First-principles data

Within r2SCAN, Ti4TaCo3 in P4/mmm is found to have a lattice constant a of 2.996 Å, a lattice constant c of 12.49 Å, a density of 8.134 g/cm³, a mean distance to the nearest neighbour of 2.595 Å, a shortest distance from Ti to its first shell of neighbours of 2.537 Å and a longest distance from Ti to its first shell of neighbours of 2.996 Å.

Within r2SCAN, GaAlB2N4 in Amm2 ((001) biaxial strain, ε = -0.8%) is found to have a lattice constant a of 2.790 Å, a lattice constant b of 5.576 Å, a lattice constant c of 8.389 Å, a density of 4.437 g/cm³, a mean distance to the nearest neighbour of 1.689 Å and a shortest distance from Al to its first shell of neighbours of 1.842 Å.

CoPt3 in C2/m (+1.2% biaxial strain in the (001) plane) was studied in r2SCAN, where its lattice constant a equals 9.197 Å, its lattice constant b equals 2.776 Å, its lattice constant c equals 4.682 Å, its density equals 18.26 g/cm³, its mean distance to the nearest neighbour equals 2.705 Å and its shortest distance from Pt to its first shell of neighbours equals 2.699 Å.

Within r2SCAN, MoPAs in Cmc2_1 is found to have a lattice constant a of 3.203 Å, a lattice constant b of 11.51 Å, a lattice constant c of 5.154 Å, a density of 7.055 g/cm³ and a mean distance to the nearest neighbour of 2.354 Å.

Within r2SCAN, ScBi3S6 in R-3 is found to have a lattice constant a of 11.84 Å, a lattice constant c of 13.09 Å, a density of 5.418 g/cm³, a mean distance to the nearest neighbour of 2.605 Å and a mean distance from Bi to its 6 nearest neighbours of 2.849 Å.

VPd7 in I4/mmm (under uniaxial strain of +1% in the [110] direction) was studied in r2SCAN, where its lattice constant a equals 3.925 Å, its lattice constant c equals 15.23 Å, its density equals 11.27 g/cm³, its mean distance to the nearest neighbour equals 2.692 Å, its shortest distance from V to its first shell of neighbours equals 2.669 Å and its longest distance from V to its first shell of neighbours equals 2.789 Å.

Within r2SCAN, Mg3ZnO4 in Cmmm ((001) biaxial strain, ε = -1%) is found to have a lattice constant a of 5.899 Å, a lattice constant b of 8.346 Å, a lattice constant c of 3.001 Å, a density of 4.547 g/cm³, a mean distance to the nearest neighbour of 2.079 Å and a shortest distance from O to its first shell of neighbours of 2.063 Å.

Mg5HgO6 in C2/m was studied in HSE06, where its lattice constant a equals 5.341 Å, its lattice constant b equals 9.196 Å, its lattice constant c equals 5.323 Å, its density equals 5.657 g/cm³, its mean distance to the nearest neighbour equals 2.067 Å and its β of the conventional cell equals 110.2 °.

Within r2SCAN, LuH2S2Cl in P2_1/m is found to have a lattice constant a of 7.462 Å, a lattice constant b of 3.777 Å, a lattice constant c of 7.920 Å, a density of 4.219 g/cm³, a mean distance to the nearest neighbour of 1.803 Å and a β of the conventional cell of 102.8 °.

Within r2SCAN, La2PtSe in R-3m is found to have a lattice constant a of 4.215 Å, a lattice constant c of 22.35 Å, a density of 7.995 g/cm³ and a mean distance to the nearest neighbour of 3.020 Å.

Within r2SCAN, Pb2GeSn in Pmm2 is found to have a lattice constant a of 4.579 Å, a lattice constant b of 4.608 Å, a lattice constant c of 13.37 Å, a density of 7.132 g/cm³, a mean distance to the nearest neighbour of 2.786 Å and a shortest distance from Sn to its first shell of neighbours of 2.724 Å.

VAg in P4/nmm (at 16 GPa) was studied in r2SCAN, where its lattice constant a equals 3.032 Å, its lattice constant c equals 6.132 Å, its density equals 9.355 g/cm³, its mean distance to the nearest neighbour equals 2.572 Å and its mean distance from the Ag site to its 14 nearest neighbours equals 2.855 Å.